First-principles data

Within GGA-PBEsol, Cu2GaScS4 (#121) (remark: doubtful) is found to have a static dielectric constant of 11.4.

Within r²SCAN, NaCd2InSe3S (#8) (keeping the NaCd2GaSe3S lattice) is found to have a static dielectric constant of 8.4.

CuAg2C3N3Se3 (#8) was studied in GGA-PBEsol, where its static dielectric constant equals 6.1.

Li4TeS3 (P1) was studied in GGA-PBEsol (remark: doubtful), where its static dielectric constant equals 12.7.

Within r²SCAN, Na2PbHgCl6 (#146) (-1.5% [1-100] uniaxial strain) is found to have a static dielectric constant of 12.3.

Within GGA-PBEsol, Ag2B2SeTe3 (C2) (+1.5% biaxial strain in the (001) plane) (remark: doubtful) is found to have a static dielectric constant of 12.7.

RbLi2YCl6 (#148) (pressure: 4 GPa) was studied in r2SCAN+D3(BJ)-ATM, where its static dielectric constant equals 6.5.

Within r²SCAN, InMoO4F (C2/m) (-1.5% uniaxial strain along [001]) is found to have a static dielectric constant of 6.0.

LuCoH6 (#166) was studied in r²SCAN, where its static dielectric constant equals 40.1.

CdIn2HfO6 (#146) was studied in GGA-PBEsol, where its static dielectric constant equals 15.4.

Within r²SCAN, Mg2BeS3 (#9) (shear strain of +3% between the [010] and [001] directions) is found to have a static dielectric constant of 7.0.

Within GGA-PBEsol, CuNbO3 (#12) (remark: doubtful) is found to have a static dielectric constant of 18.6.